DFT results

HCl/δ-Ni2Si(100) (Ni-terminated, axes b < a < c) / optB88-vdW//rev-vdW-DF2 (remark: the same calculation in rev-vdW-DF2 missed its lab check; some starts fell apart, so it may be short-lived) / surface binding energy of the adsorbate, Eb (negative if bound) -0.49 eV
octafluorocyclobutane adsorbed on hydroxylated wurtzite ZnO(10-10), with 3.0 terminal OH, 3.0 bridging OH and 3.0 H2O per nm², molecular adsorbate, areal density 0.75 nm⁻² / HSE06-D3//r2SCAN+rVV10 (remark: not checked against measurements) / adsorption energy, negative when adsorption is favourable -0.35 eV
H2S adsorbed on the clean ZrN(100) surface, molecular adsorbate, areal density 0.73 nm⁻² / r2SCAN+rVV10 (remark: this method missed its lab check; the program warned about an electronic state; at best metastable, as a reacted form is lower in r2SCAN+rVV10) / adsorption energy, negative when adsorption is favourable -0.67 eV
W(NtBu)2(NMe2)2 adsorbed on fluorinated monoclinic HfO2(-111), with 18.3 F per nm², coverage 0.57 per nm², intact / rev-vdW-DF2//r2SCAN+rVV10 (remark: not checked against measurements; the surface is metastable, as it has a lower form; a bond of the surface opens) / adsorption energy, negative when adsorption is favourable -1.24 eV
adsorbed H2S on a hydroxylated α-Al2O3(0001) slab with 5.1 terminal OH and 5.1 bridging OH per square nanometre, molecular adsorbate, areal density 0.73 nm⁻² / ωB97M-V//r2SCAN+rVV10 (remark: not checked against measurements) / adsorption energy, negative when adsorption is favourable -0.41 eV
CH3F adsorbed on bare Si(100), with buckled dimers (p(2×2)), coverage 0.85 per nm², intact / r2SCAN+rVV10 (remark: this method missed its lab check) / adsorption energy, negative when adsorption is favourable -0.50 eV
MoOCl4 adsorbed on Mo(110) precovered with 14.3 Zn per nm², 1.12 nm² cell / RPBE//rev-vdW-DF2 (remark: the same calculation in rev-vdW-DF2 missed its lab check on clean surfaces) / surface binding energy of the adsorbate, Eb (negative if bound) -1.00 eV
PO(OMe)3 adsorbed on α-cristobalite SiO2(101) with 4.9 single silanols per nm², molecular adsorbate, areal density 0.61 nm⁻² / HSE06-D3//r2SCAN+rVV10 (remark: the same calculation in r2SCAN+rVV10 missed its lab check) / adsorption energy, negative when adsorption is favourable -1.09 eV
iPrOH adsorbed on fluorinated rutile TiO2(110), with 5.2 terminal F and 5.2 bridging F per nm², coverage 0.87 per nm², intact / rev-vdW-DF2//r2SCAN+rVV10 (remark: not checked against measurements; depends on the slab's thickness; the surface is metastable, as it has a lower form) / adsorption energy, negative when adsorption is favourable -0.55 eV
Ta((CH3)3CN)(N(CH3)2)3 adsorbed on N-terminated ε-TaN(10-11) / RPBE//rev-vdW-DF2 (remark: the same calculation in rev-vdW-DF2 missed its lab check; some starts fell apart, so it may be short-lived) / surface binding energy of the adsorbate, Eb (negative if bound) -1.04 eV / formation energy relative to Ta(s), CH4(g), NH3(g) and H2(g) 8.88 eV
SiF2I2 on Si-terminated NbSi2(10-12) / r2SCAN+rVV10//rev-vdW-DF2 (remark: the same calculation in rev-vdW-DF2 missed its lab check) / surface binding energy of the adsorbate, Eb (negative if bound) -0.54 eV / formation energy (gas-phase reference states: HF, SiH4, HI, H2) -4.53 eV
CH3OH on the (111) surface of rhodium precovered with 6.0 CO species per nm², surface cell area 1.01 nm² / optB88-vdW//rev-vdW-DF2 (remark: the same calculation in rev-vdW-DF2 missed its lab check on clean surfaces) / surface binding energy of the adsorbate, Eb (negative if bound) -1.15 eV / ΔE_ads relative to the clean surface (positive = weaker adsorption) -0.45 eV
Zr(NMe2)4 adsorbed on bare amorphous InGaZnO4, molecular adsorbate, areal density 0.86 nm⁻² / ωB97M-V//r2SCAN+rVV10 (remark: not checked against measurements; partly dissociated, with a bond stretched by over 18%; one small patch, and a learned potential made the glass) / adsorption energy, negative when adsorption is favourable -4.64 eV
Ru(cymene)(chd) adsorbed on Ru(0001), chd: 1,3-cyclohexadiene, cymene: p-cymene / RPBE//rev-vdW-DF2 (remark: the same calculation in rev-vdW-DF2 missed its lab check) / surface binding energy of the adsorbate, Eb (negative if bound) 1.03 eV / formation energy relative to Ru(s), CH4(g) and H2(g) 19.37 eV
Al(CH3)3 adsorbed on Al/Ni-terminated NiAl(110) precovered with 7.5 CH3 per nm², 0.94 nm² cell / RPBE//rev-vdW-DF2 (remark: the same calculation in rev-vdW-DF2 missed its lab check on clean surfaces) / surface binding energy of the adsorbate, Eb (negative if bound) 0.16 eV
HCl adsorbed on GaN(0001), with H on three in four of the top Ga atoms, molecular adsorbate, areal density 0.95 nm⁻² / rev-vdW-DF2//r2SCAN+rVV10 (remark: not checked against measurements; the slab has an unscreened polarization field; at best metastable, as a reacted form is lower in r2SCAN+rVV10) / adsorption energy, negative when adsorption is favourable -0.13 eV
Zn(C2H5)(acac) adsorbate on Ir(111), acac: acetylacetonate / RPBE//rev-vdW-DF2 (remark: the same calculation in rev-vdW-DF2 missed its lab check) / surface binding energy of the adsorbate, Eb (negative if bound) -0.04 eV / formation energy relative to Zn(s), CH4(g), H2O(g) and H2(g) 7.75 eV
CH3NHCHCH2/CoSi(100) with mixed Co/Si termination / RPBE//rev-vdW-DF2 (remark: the same calculation in rev-vdW-DF2 missed its lab check) / surface binding energy of the adsorbate, Eb (negative if bound) -0.71 eV / formation energy referenced to gas-phase CH4, NH3 and H2 3.32 eV
atomic F adsorbed on a free monolayer of MoS2, with one top S in 16 missing, adsorbate density 0.72 nm^-2 / ωB97M-V//r2SCAN+rVV10 (remark: not checked against measurements) / adsorption energy, negative when adsorption is favourable -4.75 eV / adsorption energy E_ads, with ½ E(F2) as the adsorbate reference -3.93 eV
atomic N adsorbed on hydroxylated monoclinic ZrO2(-111), with 4.5 bridging OH per nm², adsorbate density 0.75 nm^-2 / ωB97M-V//r2SCAN+rVV10 (remark: not checked against measurements) / adsorption energy, negative when adsorption is favourable -1.42 eV / adsorption energy E_ads, with ½ E(N2) as the adsorbate reference 3.59 eV
AlN(0001) with OH on three of every four top Al atoms and H2O on the fourth, with adsorbed SiCl4, molecular adsorbate, areal density 1.00 nm⁻² / rev-vdW-DF2//r2SCAN+rVV10 (remark: not checked against measurements; partly dissociated, with a bond stretched by over 18%; the slab has an unscreened polarization field; the surface is metastable, as it has a lower form; a bond of the surface opens) / adsorption energy, negative when adsorption is favourable -0.57 eV
Ru(tmm)(CO)3 adsorbed on Al-terminated RuAl(100), tmm: trimethylenemethane / RPBE//rev-vdW-DF2 (remark: the same calculation in rev-vdW-DF2 missed its lab check) / surface binding energy of the adsorbate, Eb (negative if bound) -0.26 eV / formation energy relative to Ru(s), CH4(g), H2O(g) and H2(g) 10.55 eV
Hf(OEt)4 adsorbed on amorphous Si3N4 with 4.3 NH2 and 4.3 NH per nm², molecular adsorbate, areal density 0.43 nm⁻² / HSE06-D3//r2SCAN+rVV10 (remark: not checked against measurements; one small patch, and a learned potential made the glass; counts from the monomer, though the vapour can be largely dimers; the surface is metastable, as it has a lower form) / adsorption energy, negative when adsorption is favourable -2.26 eV
aniline adsorbed on bare RuO2(110), molecular adsorbate, areal density 0.85 nm⁻² / vdW-DF2 (remark: the same calculation in r2SCAN+rVV10 missed its lab check) / adsorption energy, negative when adsorption is favourable -2.00 eV
SiH4/H:4H-SiC(000-1), with each top-layer C bonded to a single H, molecular adsorbate, areal density 1.02 nm⁻² / HSE06-D3//r2SCAN+rVV10 (remark: not checked against measurements) / adsorption energy, negative when adsorption is favourable -0.25 eV
SiH2F2 adspecies on the Si-terminated (011) surface of IrSi (cell axes b < a < c) / rev-vdW-DF2 (remark: this method missed its lab check; some starts fell apart, so it may be short-lived) / surface binding energy of the adsorbate, Eb (negative if bound) -0.27 eV / formation energy referenced to gas-phase HF, SiH4 and H2 -2.75 eV
SiBr2Cl2 adsorbed on Si-terminated Mo5Si3(110) / optB88-vdW//rev-vdW-DF2 (remark: the same calculation in rev-vdW-DF2 missed its lab check) / surface binding energy of the adsorbate, Eb (negative if bound) -0.59 eV / formation energy (gas-phase reference states: HCl, SiH4, HBr, H2) -3.75 eV